DFT results

formula & space group & system & method & result & experimental value \\
\hline
NiAs-type SnCu & P63/mmc & -1% biaxial strain in the (0001) plane & GGA-PBEsol & DOS near E$_F$ (about ±0.2 eV) 0.326 states/eV per atom; average Fermi velocity 11.52 10⁵ m/s; E$_{strain}$ 2.090 meV per atom; average in-plane stress (tensile positive) -1.792 GPa & - \\
LuCoIrGe₂ & I4̄m2, #119 & with the lattice vectors of LaCoIrGe₂ & HISS & DOS near E$_F$ (about ±0.2 eV) 0.209 states/eV per atom & - \\
Ni$_5$Tl & Cmmm & - & r²SCAN & DOS near E$_F$ (about ±0.2 eV) 1.060 states/eV per atom; near-E$_F$ spin polarization -67.66 %; maximum local spin moment 0.654 μ_B & - \\
Ti$_2$CuAl & P4/mmm & - & r²SCAN & DOS near E$_F$ (about ±0.2 eV) 1.148 states/eV per atom; average Fermi velocity 3.013 10⁵ m/s; Drude plasma energy ħω_p averaged over directions 5.066 eV; in-plane Drude plasma frequency 5.673 eV; Drude plasma energy ħω_p along the c axis 3.551 eV; product of resistivity and electron mean free path, averaged over directions 7.260 10⁻¹⁶ Ω m² & - \\
Ba$_2$SrNa & P4mm & on the lattice of Ba2SrCa & HISS & DOS near E$_F$ (about ±0.2 eV) 1.126 states/eV per atom; average Fermi velocity 2.784 10⁵ m/s & - \\
PtNi$_2$Si$_2$ & P4/mbm & - & r²SCAN & DOS near E$_F$ (about ±0.2 eV) 0.148 states/eV per atom & - \\
B11 TiAg & P4/nmm & +3.6% shear strain between [100] and [001] & OFR2 & DOS near E$_F$ (about ±0.2 eV) 0.425 states/eV per atom; average Fermi velocity 4.130 10⁵ m/s; E$_{strain}$ 4.603 meV per atom; stress in shear 2.403 GPa & - \\
corundum-type V2O3 & R-3c & -1.2% biaxial strain in the (10-10) plane & r²SCAN & DOS near E$_F$ (about ±0.2 eV) 0.434 states/eV per atom; near-E$_F$ spin polarization 100 %; maximum local spin moment 1.646 μ_B; E$_{strain}$ 0.118 meV per atom; average in-plane stress (tensile positive) -1.514 GPa & unstrained V2O3 (R-3c): ordered moment 1.2 μB (for V) \\
TaTiSi2 & Amm2 & on the lattice of ZrTiSi2 & optB88-vdW & DOS near E$_F$ (about ±0.2 eV) 0.698 states/eV per atom; average Fermi velocity 3.568 10⁵ m/s & - \\
HfZrMoCu & F-43m & - & AM05 & DOS near E$_F$ (about ±0.2 eV) 0.719 states/eV per atom; average Fermi velocity 4.120 10⁵ m/s & - \\
YAuAg & Cmcm & - & vdW-DF-cx & DOS near E$_F$ (about ±0.2 eV) 0.599 states/eV per atom & - \\
TiTa$_2$Si$_2$ & P4/mbm & - & HSE06 & DOS near E$_F$ (about ±0.2 eV) 0.190 states/eV per atom & - \\
Y$_2$ZrScP$_2$ & Immm & +1.6% biaxial strain in the (001) plane & LDA & DOS near E$_F$ (about ±0.2 eV) 1.088 states/eV per atom; E$_{strain}$ 6.088 meV per atom; average in-plane stress (tensile positive) 3.057 GPa & - \\
Hf2Ru3Ni & R-3m & - & optB88-vdW & DOS near E$_F$ (about ±0.2 eV) 1.138 states/eV per atom & - \\
ZrCu$_2$Ga & Fm-3m & - & HSE06 & DOS near E$_F$ (about ±0.2 eV) 0.238 states/eV per atom; average Fermi velocity 9.273 10⁵ m/s; polycrystalline shear modulus in the Voigt-Reuss-Hill approximation 46.28 GPa; Hill-averaged Young's modulus 124.5 GPa; single-crystal elastic constant C11 170.2 GPa; single-crystal elastic constant C12 115.2 GPa & - \\
Hf$_2$W$_3$ & R-3m & on the lattice of Ti2W3 & HSE06 & DOS near E$_F$ (about ±0.2 eV) 0.690 states/eV per atom & - \\
AuNiO$_2$ & P6$_3$/mmc & - & HSE06 & DOS near E$_F$ (about ±0.2 eV) 0.307 states/eV per atom; near-E$_F$ spin polarization 78.98 %; maximum local spin moment 1.434 μ_B & - \\
diamond-cubic Ge & Fd-3m & at 2 GPa & GFN1-xTB (tight binding) & DOS near E$_F$ (about ±0.2 eV) 0.029 states/eV per atom & - \\
NbAl & Cmcm & - & GGA-PBEsol & DOS near E$_F$ (about ±0.2 eV) 0.353 states/eV per atom; average Fermi velocity 4.588 10⁵ m/s & - \\
RbKHgP & P6$_3$mc & - & rVV10 & DOS near E$_F$ (about ±0.2 eV) 0.729 states/eV per atom & - \\
CdSnTe$_2$ & R-3m & - & HSE06 & DOS near E$_F$ (about ±0.2 eV) 0.097 states/eV per atom & - \\
ordered Ba$_2$Mg$_{0.5}$Zn$_{0.5}$ & P4/mmm & - & HSE06 & DOS near E$_F$ (about ±0.2 eV) 0.944 states/eV per atom; polycrystalline shear modulus in the Voigt-Reuss-Hill approximation 9.45 GPa; Hill-averaged Young's modulus 22.80 GPa; single-crystal elastic constant C11 28.96 GPa; single-crystal elastic constant C12 4.44 GPa; single-crystal elastic constant C13 7.30 GPa & - \\
ordered Zr$_{0.5}$Ti$_{0.5}$Te$_2$ & P2/m & +2.4% biaxial strain in the (100) plane & HSE06+D3(BJ) & DOS near E$_F$ (about ±0.2 eV) 0.237 states/eV per atom; E$_{strain}$ 10.25 meV per atom; average in-plane stress (tensile positive) 2.388 GPa & - \\
BaPt$_4$Cd & F-43m & - & r²SCAN-L & DOS near E$_F$ (about ±0.2 eV) 0.731 states/eV per atom & - \\